First-principles data

* AuAsS (No. 8): r2SCAN+D3(BJ) mean distance between the sulfur site and the 7 closest atoms 2.880 Å